[strained cells' levels (r2SCAN, without spin-orbit coupling)] scheelite O4SrW in I41/a: CBM deformation potential E_def = 0.9 eV
[strained cells' levels (r2SCAN, without spin-orbit coupling)] LiGaSe2 (lithium gallium selenide) in Pna21: CBM deformation potential E_def = 3.5 eV
[strained cells' levels (r2SCAN, without spin-orbit coupling)] CuGa3P2Se2 in P-4m2, temperature: 300, bands: hse06, carriers: electrons, doping: 19: CBM deformation potential E_def = 6.3 eV
[strained cells' levels (r2SCAN, without spin-orbit coupling)] Cd4S2SeTe in I-42m: CBM deformation potential E_def = 3.9 eV
[strained cells' levels (r2SCAN, without spin-orbit coupling)] B2BiO6Sc in R-3: CBM deformation potential E_def = 4.9 eV
[strained cells' levels (r2SCAN, without spin-orbit coupling)] CdI2-type HfS2: CBM deformation potential E_def = 3.5 eV
[strained cells' levels (r2SCAN, without spin-orbit coupling)] Tl3TaSe4 (thallium tantalum selenide) in I-43m: CBM deformation potential E_def = 1.4 eV
[strained cells' levels (r2SCAN, without spin-orbit coupling)] Cd3SSe2 in Cc: CBM deformation potential E_def = 4.0 eV
[strained cells' levels (r2SCAN, without spin-orbit coupling)] Lu2UO6 in Immm: CBM deformation potential E_def = 1.7 eV
[strained cells' levels (r2SCAN, without spin-orbit coupling)] Ag2GaAlSe4 (silver gallium aluminum selenide) in I-4: CBM deformation potential E_def = 5.2 eV
[strained cells' levels (r2SCAN, without spin-orbit coupling)] Cd3SeTe2 in Cc: CBM deformation potential E_def = 4.8 eV
[strained cells' levels (r2SCAN, without spin-orbit coupling)] MgCdSe2 (magnesium cadmium selenide) in Pna21, temperature: 600, bands: hse06, carriers: electrons, doping: 19: CBM deformation potential E_def = 3.4 eV
[strained cells' levels (r2SCAN, without spin-orbit coupling)] tetragonal Cu2S, temperature: 900, bands: hse06, carriers: electrons, doping: 19: CBM deformation potential E_def = 5.8 eV
[strained cells' levels (r2SCAN, without spin-orbit coupling)] CuIn5S4Se4 in P-42m: CBM deformation potential E_def = 2.4 eV
[strained cells' levels (r2SCAN, without spin-orbit coupling)] CuGaSSe in Cc, temperature: 300, bands: hse06, carriers: electrons, doping: 19: CBM deformation potential E_def = 6.8 eV
[strained cells' levels (r2SCAN, without spin-orbit coupling)] Sc3GaS6 in R3: CBM deformation potential E_def = 0.5 eV
[strained cells' levels (r2SCAN, without spin-orbit coupling)] BaSe2S in P-421m: CBM deformation potential E_def = 0.5 eV
[strained cells' levels (r2SCAN, without spin-orbit coupling)] Zn3BeS4 (zinc beryllium sulfide) in R3m: CBM deformation potential E_def = 6.8 eV
[strained cells' levels (r2SCAN, without spin-orbit coupling)] chalcopyrite CuGaTe2: CBM deformation potential E_def = 7.0 eV
[strained cells' levels (r2SCAN, without spin-orbit coupling)] As3Ge2SbZn2 in C2: CBM deformation potential E_def = 6.9 eV
[strained cells' levels (r2SCAN, without spin-orbit coupling)] Ca4PBr5 in C2/m: CBM deformation potential E_def = 2.3 eV
[strained cells' levels (r2SCAN, without spin-orbit coupling)] SiTe4Zn2 in I-4, temperature: 600, bands: hse06, carriers: electrons, doping: 19: CBM deformation potential E_def = 2.5 eV
[strained cells' levels (r2SCAN, without spin-orbit coupling)] YVO2(SeO3)2 in P21/c: CBM deformation potential E_def = 0.6 eV
[strained cells' levels (r2SCAN, without spin-orbit coupling)] MgAl2Te4 in I-4: CBM deformation potential E_def = 1.6 eV